Pb2TeCl2 (space group P-3m1)
functional: HSE
calculated band gap: 2.08 eV

SnCdSTe (space group Pmm2), fixed CdHgSTe cell
functional: PBEsol+D3(BJ)
calculated band gap: 0.00 eV

Zn2Au2Ba (space group I4/mmm)
functional: PET-OMAD-S (machine-learned potential)
shear modulus (Hill average): 13.05 GPa
Young's modulus (Hill average): 36.72 GPa
elastic constant C11: 91.84 GPa
elastic constant C12: 38.24 GPa
elastic constant C13: 63.78 GPa
elastic constant C33: 78.51 GPa

In6P3BiSb2 (space group P3m1)
functional: HSE
formation energy: -0.18 eV/atom